RPBE on r²SCAN geometries gives Ga on Al's site in Mo3Al in Pm-3n (remark: not checked against measurements) a heat of solution of gallium (references: bulk Ga and bulk Al) of 0.32 eV. RPBE on r²SCAN geometries predicts that the point defect Cr_Ru in RuAl (ruthenium monoaluminide) in Pm-3m, #221 (remark: not checked against measurements) has a heat of solution of chromium (references: bulk Cr and bulk Ru) of 0.83 eV. DFT-r2SCAN predicts that the point defect Be_W in WSi2 (tungsten silicide) in I4/mmm, #139 (chemical-potential range limited by precipitation of the pure elements or by vacancies forming spontaneously, without other compounds as competing phases) (remark: not checked against measurements; may not be converged with the cell's size) has a heat of solution of bulk beryllium at the W-rich limit of 3.80 eV and a heat of solution of bulk beryllium at the Si-rich limit of 2.87 eV. PBEsol on r²SCAN geometries predicts that an added Li atom in a-Cu50Ta50 (seeded in the largest open-volume sites and relaxed, site-averaged) (remark: not checked against measurements; a learned potential made the glass) has an insertion energy relative to bulk Li of 0.57 eV and an E_sol at the TS of the minimum-barrier hop (vs. bulk Li) of 1.48 eV. RPBE on r²SCAN geometries predicts that the point defect Ca_Au in AuAl2 (gold dialuminide) in Fm-3m, #225 (chemical-potential range limited by precipitation of the pure elements or by vacancies forming spontaneously, without other compounds as competing phases) (remark: not checked against measurements) has a heat of solution of bulk calcium at the Au-rich limit of 3.36 eV and a heat of solution of bulk calcium at the Al-rich limit of 2.11 eV. DD-PBE0 on r²SCAN geometries gives an interstitial metal impurity, W, in hydrogenated amorphous Si with 10 at.% H (in the 0 charge state, mean over the most stable site of each cell) (remark: not checked against measurements; a learned potential made the glass) a solution energy referenced to the isolated W atom of -7.97 eV. PBEsol on r²SCAN geometries gives the point defect Be_V in V2AlC (vanadium aluminium carbide) in P63/mmc, #194 (remark: not checked against measurements) a heat of solution of beryllium (references: bulk Be and bulk V) of 2.07 eV. PBEsol on r²SCAN geometries gives an extra Ir atom in amorphous WO3 (charge +1, Fermi level at mid-gap, mean over cells' lowest sites) (remark: not checked against measurements; a learned potential made the glass; charge or spin leaves the guest in some cells) an insertion energy relative to bulk Ir of 0.73 eV and a solution energy referenced to the isolated Ir atom of -7.65 eV.